{"compound": "bare molybdenum(110)", "system": "full inhibitor layer of 1,3-diisopropylimidazol-2-ylidene (bound by IiPr → C9H15N2* + ½ H2), 1.54 nm² supercell, coverage of 2.0 molecules/nm²", "method": "r2SCAN+rVV10", "mean d(C-Mo) of the bonds to the surface [angstrom]": 2.40, "mean d(N-Mo) of the bonds to the surface [angstrom]": 2.11, "Bader charge of the largest adsorbed moiety of a molecule, averaged over the molecules [e]": -1.79, "Δμ_z of the cell relative to the uninhibited surface, with z along the outward normal and positive meaning positive end outward [e Å]": 1.76}